Computed values

HISS run on a Ga dangling bond (backed by three N) with added SH near the interface of Si3N4 on the polar faces of GaN, 0.6 Å into the GaN from interface 1, the Ga face, (0001), of GaN against Si3N4 (remark: one site in one model; the site was built around H, so may be tight; a lower structure may be missing; a nearby site is lower; a lower state of another sort isn't counted; not checked against measurements) finished: binding energy (positive if bound) relative to a free SH radical (charge +1 before and after) = -0.43 eV